Simulation summary

formula & space group & method & theoretical maximum bandgap in the neighbourhood of the Fermi energy [eV] & theoretical energy gap between occupied and unoccupied states [eV] \\
\hline
Ge$_2$SiN$_4$ & Cc & r2SCAN & 3.196 & 3.196 \\